First-principles data

- Sc2In2S(10-14) surface in R-3m, No. 166: r2SCAN (remark: on (10−14), with the saddle 0.03 eV below the gas) r²SCAN barrier height Eb for dissociative chemisorption of gaseous NH3 0.00 eV
- La3Sn(2 2 1) surface in Pm-3m, No. 221: r2SCAN (remark: on (221), with the saddle 0.21 eV below the gas) r²SCAN barrier height Eb for dissociative chemisorption of gaseous NH3 0.00 eV
- Ti13Co8Al9 in R3m, (10-11) surface: r2SCAN (remark: on the first side of (10−11), with the saddle 0.76 eV below the gas) r²SCAN barrier height Eb for dissociative chemisorption of gaseous NH3 0.00 eV
- YNi4P2(1 0 0) surface in P42/mnm, No. 136: r2SCAN (remark: on (100), with the saddle 0.40 eV below the gas) r²SCAN barrier height Eb for dissociative chemisorption of gaseous NH3 0.00 eV
- Tm2V3Ge4(0 1 0) surface in Pnma, No. 62: r2SCAN (remark: on (010), with the saddle 0.39 eV below the gas) r²SCAN barrier height Eb for dissociative chemisorption of gaseous NH3 0.00 eV
- Ni2TaAl in Fm-3m, (110) surface: r2SCAN (remark: on (110), with the saddle 0.62 eV below the gas) r²SCAN barrier height Eb for dissociative chemisorption of gaseous NH3 0.00 eV
- CaLaNi2Si2(0001) surface in P-3m1, No. 164: r2SCAN (remark: on the NiSi side of (0001), nearest to Ni and Si) r²SCAN barrier height Eb for dissociative chemisorption of gaseous NH3 0.04 eV, ΔE‡_diss(NH3*, r²SCAN) 0.83 eV, r2SCAN transition-state energy for NH3 dissociation 0.042 eV, r2SCAN final-state (FS) energy of NH3 split into neighbouring adsorbates -1.21 eV
- Er3Ag4Sn4 in Immm, (121) surface: r2SCAN (remark: on (121), with the saddle 0.07 eV below the gas) r²SCAN barrier height Eb for dissociative chemisorption of gaseous NH3 0.00 eV